Computed values

[HSE06//r2SCAN+rVV10] clean p(2×2)-reconstructed Ge(100) surface with asymmetric (buckled) dimers after uptake of 12.5 F atoms/nm², reaction HF(g) → F(surface) + 1/2 H2(g), surface area of 1.28 nm² per cell (remark: r2SCAN+rVV10 missed its lab check on metals; a rebuilt layer, which a real surface needn't reach): average reaction energy from zero to this coverage = -0.52 eV
[LAK on r2SCAN geometries] a-InGaZnO (In:Ga:Zn = 3:1:2), In atom (with a share of the trapped electrons; neighbours O at 2.24, 2.24, 2.26, 2.26 and 2.30 Å; nearest metal In at 3.07 Å; 1.87 Å from the defect) at an O vacancy (charge 0; the missing O was bonded to 3 In; nearest metals In at 1.3 Å, In at 1.9 Å, In at 2.6 Å, In at 3.6 Å and Zn at 3.8 Å) (remark: such values missed their lab check, which had only other elements; a learned potential made the glass): ¹¹⁵In nuclear quadrupole coupling constant (C_Q) = -133 MHz, EFG tensor asymmetry = 0.23
[LDA on r2SCAN+rVV10 geometries] slab model of the orthorhombic Pca21 ZrO2 (001) surface (free-standing, 6 cation layers), polar axis c, with 2 × (OH⁻ added on the positive face and H⁺ added on the negative face) per 27 Å² cell, faces named by its polarization as cut (remark: not checked against measurements; the film left that phase as it relaxed, and what it became depends on the search; sensitive to the arrangement of H): vacuum-level shift on going from the negatively to the positively polarised face = 0.00 eV
[ωB97M-V/SMD//B3LYP-D4] aqueous cleavage of the Si-O bond of Si(OH)2-O in the ring Si(OH)2O(Si(OH)2O) (a cluster model of strained SiO2) by OH⁻, 3 additional explicit water molecules, 1 M etchant, associative mechanism (remark: this method missed its lab check): gas-phase electronic term ΔE‡_gas of the Gibbs energy of activation at 25 °C = 20.9 kJ/mol, continuum solvation term of the activation Gibbs energy ΔG‡ at 25 °C = 34.0 kJ/mol, ΔZPE term of the free-energy barrier ΔG‡ at 25 °C = -13.3 kJ/mol, thermal enthalpy part of the Gibbs energy barrier at 25 °C = -2.9 kJ/mol, -TΔS term in the Gibbs free energy barrier at 25 °C = 5.6 kJ/mol
[optB86b-vdW on r2SCAN geometries] TiN (Fm-3m), migration of the tungsten interstitial (remark: not checked against measurements): activation energy for migration in three dimensions = 1.30 eV, dissolution energy of W at the rate-limiting saddle point (reference: bulk tungsten) = 12.63 eV
[LAK on r2SCAN geometries] amorphous oxide of In and Zn in the atomic ratio 5:1, O atom (bonded to 3 In; 2.88 Å from the defect) at an O vacancy (charge +2; the missing O was bonded to 2 In and 1 Zn; nearest metals In at 1.9 Å, Zn at 2.0 Å, In at 2.2 Å, In at 3.0 Å and In at 3.2 Å) (remark: such values missed their lab check; a learned potential made the glass; the structure isn't a minimum in HSE06): ¹⁷O C_Q = 4.35 MHz
[B3LYP-D4/C-PCM] fourth transition state in the aqueous cleavage of the Ge-Ge bond of GeH(OH)2-GeH3 (a cluster model of germanium) by F⁻, 3 further explicit waters, etchant at 1 mol/L, associative path; at this point: H transfer: germanium–germanium separation along the bond to the leaving group = 4.327 Å, magnitude of the imaginary wavenumber = 1309 cm^-1
[HSE06 + transition-state theory with a kT/h prefactor] C dangling bond (backed by three C) near the interface of SiO2 on diamond(111), 0.8 Å into the diamond from interface 2, total charge 0, reaction: C• + H2 → C-H + H (remark: one path at one site in one model; not checked against measurements): log10(k_reverse [s⁻¹]) at 125 °C, incl. ZPE = 9.6, log10(k_reverse [s⁻¹]) at 400 °C, incl. ZPE = 11.2
[r2SCAN with HSE06 band edges] sapphire (Al2O3), iron in an interstitial position (Fe_i), best-case growth conditions for incorporation, μ_Fe = 0 eV with the elemental standard state as zero (remark: a lower state may be missing; the defect may not keep this charge in a larger cell; an unsure finite-size correction; not checked against measurements): defect formation energy of the +5 charge state for E_F at the valence band edge = -4.43 eV
[r2SCAN+rVV10] Al-doped m-HfO2 (P21/c), 18.8 cat% Al, with 4.69% compensating O vacancies, zero pressure, one Hf26Al6O61 SQS: effective coordination number (ECN) of Al = 5.0, mean bond length at Al sites = 1.891 Å, effective coordination number (ECN) of Hf = 6.4, mean bond length at Hf sites = 2.107 Å, effective coordination number (ECN) of O = 3.1, mean bond length at O sites = 2.058 Å
[detailed balance with unit sticking on optB88-vdW//rev-vdW-DF2] SiH3CH2CHCH2 adsorbed on Si-terminated MnP-type RhSi(011) (axes b < a < c) (remark: the same calculation in rev-vdW-DF2 missed its lab check on binding energies): lg(k_des/s⁻¹) at T = 200 °C = 7.1, lg(k_des/s⁻¹) at T = 300 °C = 9.1, lg(k_des/s⁻¹) at T = 400 °C = 10.5
[rev-vdW-DF2//r2SCAN+rVV10] NiCl2(10-14) with one added NiCl2 unit, reaction Ni* + 2 Cl* + NH3(g) → NiCl2(NH3)(g) at the added Ni atom (originally bonded to 4 Cl), surface area of 1.44 nm² per cell (remark: not checked against measurements): energy change of the overall reaction per etched atom = 0.00 eV